Simulation summary

* elementary step CH₃CH₂I* → CH₂CH₂I* + H* on F-covered Rh(111) with 9.9 preadsorbed F atoms per nm², supercell area of 1.01 nm²: rev-vdW-DF2 (remark: this method missed its lab check on clean surfaces' barriers; the barrier may be too high, as the path starts above the reactants' lowest state; any barrier to entering the layer is left out) apparent activation barrier, referenced to the gas-phase reactant -0.69 eV
* the reaction Ir(CH2CHCH2)(CO)3* → Ir(CH2CHCH)(CO)3* + H* on Ir(211) precovered with 7.7 CO per nm², 1.82 nm² cell: optB88-vdW//rev-vdW-DF2 (remark: the same calculation in rev-vdW-DF2 missed its lab check on clean surfaces' barriers; only an estimate, as no saddle converged) apparent activation barrier, referenced to the gas-phase reactant -1.48 eV
* H loss from SiHCl₃* to form SiCl₃* and H* on the Si-terminated (112) facet of tetragonal-phase WSi₂ already carrying 14.5 Si adatoms per nm², supercell area of 1.24 nm²: r²SCAN+rVV10//rev-vdW-DF2 (remark: the same calculation in rev-vdW-DF2 missed its lab check on clean surfaces' barriers; the search may have missed a lower arrangement of the layer) apparent activation barrier, referenced to the gas-phase reactant 0.03 eV, ΔΔE_TS (covered − clean, each vs. gas phase) -0.08 eV
* dissociation of adsorbed H₂ into 2 adsorbed H on Mo(110) precovered with 2.3 ethylbenzene per nm², 1.75 nm² cell, PhEt: ethylbenzene: r²SCAN+rVV10//rev-vdW-DF2 (remark: the same calculation in rev-vdW-DF2 missed its lab check on clean surfaces' barriers; any barrier to entering the layer is left out) apparent activation barrier, referenced to the gas-phase reactant -0.42 eV
* the reaction Ru(CH3)Cp(CO)2* → Ru(cyclo[CCHCHCHCH])(CH3)(CO)2* + H* on Ru(0001) precovered with 10.1 O per nm², 1.59 nm² cell: rev-vdW-DF2 (remark: this method missed its lab check on clean surfaces' barriers; any barrier to entering the layer is left out) apparent activation barrier, referenced to the gas-phase reactant 0.07 eV
* the reaction CoCp(CO)2* → Co(cyclo[CCHCHCHCH])(CO)2* + H* on Co/Si-terminated CoSi(100) precovered with 6.4 Cl per nm², 1.56 nm² cell: RPBE//rev-vdW-DF2 (remark: any barrier to entering the layer is left out) apparent activation barrier, referenced to the gas-phase reactant 1.96 eV
* reaction Cu(P(CH3)3)(Cp)* → Cu(cyclo[CCHCHCHCH])(P(CH3)3)* + H* on Al/Cu-terminated θ-CuAl2(101): r²SCAN+rVV10//rev-vdW-DF2 (remark: the same calculation in rev-vdW-DF2 missed its lab check) apparent activation barrier, referenced to the gas-phase reactant -0.84 eV